Computed values

Within DFT (PBEsol), Al4PdGd2Si2 (I4/mmm) is found to have a magnetic moment per atom of 1.55 μ_B/atom.

Within WC, Fe3VZr2 (R-3m) (spins 120° order) is found to have a magnetic moment per atom of 0.00 μ_B/atom.